First-principles data

According to r2SCAN+U+rVV10, trigonal TlVAsI<sub>6</sub> (No. 149) has a principal EFG component V<sub>zz</sub> at the As site of 1.19 ×10²¹ V/m², an electric field gradient asymmetry η at the arsenic nucleus of 0.15, an abs(C<sub>Q</sub>) for As of 8.95 MHz, a highest As NQR frequency of 4.49 MHz, a principal EFG component V<sub>zz</sub> at the I site of 39.9 ×10²¹ V/m² and an electric field gradient asymmetry η at the iodine nucleus of 0.90.